Computed values

A vacant magnesium site in periclase (MgO) (charge 0, spin 1, about D4h symmetry, nucleus: Mg with 6 O at 2.01 to 2.23 Å, 2.23 Å from the atom with the most spin, mean of 2 alike) was studied in r2SCAN on HSE06 geometries (remark: HSE06, which gave the structure, may spread the hole too far), where its quadrupole coupling eQVzz/h of ²⁵Mg equals 4.59 MHz and its net spin on the atom (in its Voronoi cell) equals 0.005 electrons.
A defect pair of magnesium at the silicon position and carbon at the oxygen position in α-quartz SiO$_2$ (charge -1, spin 1/2, about C1 symmetry, nucleus: Mg with 3 O at 1.85 to 2.41 Å and 1 C at 2.06 Å, part of the defect, 2.06 Å from the atom with the most spin) was studied in r2SCAN on HSE06 geometries, where its quadrupole coupling eQVzz/h of ²⁵Mg equals 24.8 MHz and its net spin on the atom (in its Voronoi cell) equals 0.001 electrons.
Within HSE06, a defect pair of oxygen at the nitrogen position and magnesium at the silicon position in beta-Si$_3$N$_4$ (charge +1, spin 1, on the N site with 3 Si at a mean 1.74 Å, about C1 symmetry, nucleus: Mg with 3 N at 1.90 to 2.01 Å and 1 O at 1.94 Å, part of the defect, 1.97 Å from the atom with the most spin) is found to have a quadrupole coupling eQVzz/h of ²⁵Mg of -10.5 MHz, a field-gradient asymmetry η of 0.61, a net spin on the atom (in its Voronoi cell) of -0.001 electrons, a net s spin on the atom (in its PAW sphere) of -0.003 electrons, a net p spin on the atom (in its PAW sphere) of -0.003 electrons and a net d spin on the atom (in its PAW sphere) of 0.001 electrons.